A copper substitutional on titanium in anatase titania (charge 0, spin 3/2, about C2v symmetry, nucleus: Ti with 6 O at 1.81 to 2.10 Å, 3.15 Å from the atom with the most spin, mean of 2 alike) was studied in HSE06 (remark: not checked against measurements; a lower, rearranged state exists), where its ⁴⁷Ti quadrupolar coupling constant equals 18.7 MHz and its η equals 0.25.

Within HSE06, titanium at an interstitial site in gallium(III) nitride (charge +2, spin 1, about C3v symmetry, nucleus: Ti with 6 N at 2.12 to 2.34 Å and 6 Ga at 2.34 to 2.65 Å, part of the defect and with the most spin) (remark: not checked against measurements) is found to have a ⁴⁷Ti quadrupolar coupling constant of 36.8 MHz and a η of 0.00.

Within r²SCAN on HSE06 geometries, interstitial Ti in 4H-SiC (P63mc) (4H polytype, charge +1, spin 3/2, about C3v symmetry, nucleus: Ti with 6 C at 2.12 to 2.34 Å and 6 Si at 2.22 to 2.47 Å, part of the defect and with the most spin) (remark: not checked against measurements) is found to have a ⁴⁷Ti quadrupolar coupling constant of 8.08 MHz.

Within HSE06, titanium at an interstitial site in monoclinic hafnium dioxide (charge +3, spin 1/2, about C1 symmetry, nucleus: Ti with 6 O at 1.89 to 2.67 Å and 2 Hf at 2.57 to 2.69 Å, part of the defect and with the most spin) (remark: not checked against measurements) is found to have a ⁴⁷Ti quadrupolar coupling constant of 96.9 MHz and a η of 0.30.

Within HSE06, interstitial Ti in beta-Si3N4 (P63/m) (charge +1, spin 3/2, about S6 symmetry, nucleus: Ti with 6 N at 2.43 Å, part of the defect and with the most spin) (remark: not checked against measurements) is found to have a ⁴⁷Ti quadrupolar coupling constant of 15.7 MHz and a η of 0.00.

Within PBEsol on HSE06 geometries, a pair made of the gallium vacancy and a titanium substitutional on gallium in beta-gallia (charge 0, spin 1, on the Ga site with 4 O at a mean 1.84 Å and the Ga site with 4 O at a mean 1.84 Å, about C2h symmetry, nucleus: Ti with 6 O at 1.96 to 1.97 Å, part of the defect, 3.71 Å from the atom with the most spin) (remark: not checked against measurements; the sign means little, as η is near 1) is found to have a ⁴⁷Ti quadrupolar coupling constant of -20.3 MHz.

Within PBEsol on HSE06 geometries, a substitutional titanium atom in silicon (charge -1, spin 1/2, about D2d symmetry, nucleus: Ti with 4 Si at 2.50 Å, part of the defect and with the most spin) (remark: not checked against measurements; sensitive to the k-mesh) is found to have a ⁴⁷Ti quadrupolar coupling constant of 8.19 MHz.